Simulation summary

We ran a relaxation time of 10 fs in r2SCAN with spin-orbit coupling on 4H-SnS<sub>2</sub> (space group P6<sub>3</sub>mc) (temperature: 600, doping: 20) and found that its maximum n-type power factor at 600 K (τ = 10 fs) is 28.1 μW/(cm K²) and its p-type PF_max (600 K, τ = 10 fs) is 63.2 μW/(cm K²). When K<sub>3</sub>Au<sub>3</sub>Sb<sub>2</sub> (space group R-3m) (temperature: 600, doping: 19) is calculated with a relaxation time of 10 fs in r2SCAN with spin-orbit coupling, the maximum n-type power factor at 600 K (τ = 10 fs) is 23.3 μW/(cm K²) and the p-type PF_max (600 K, τ = 10 fs) is 36.8 μW/(cm K²).